Calculated properties

## Y2RhIrAl (space group Imm2)
DFT-r2SCAN results
plasma energy: 3.5 eV
root mean square Fermi speed: 0.44 ×10⁶ m/s
states of both spins at Fermi level: 0.50 per eV per atom
electron phonon coupling lambda: 0.52
transport electron phonon coupling: 0.46
phonon energy below which half of the transport coupling lies: 13 meV

## trigonal Hf6N (space group P-31m)
DFT-r2SCAN results
highest mode slope: 4.5 cm-1/GPa
highest mode Gruneisen parameter: 1.23
least Gruneisen parameter of modes from 50 cm-1: 0.6
bulk modulus: 133 GPa

## NaCrW2O8 (space group P2/c)
r2SCAN+U and HSE06 results
static dielectric constant: 12.6

## monoclinic La3Ga5NbO14 (space group C2)
DFT-r2SCAN results
magnetisation: 0.038 T